Crystal & Method & Ea from the adsorbed reactant [eV] \\
\hline
CHCHCHCHCHCH* ⟶ CHCHCHCHCHC* + H* at the Al-terminated (110) facet of γ-phase TiAl & RPBE//rev-vdW-DF2 & 0.60 \\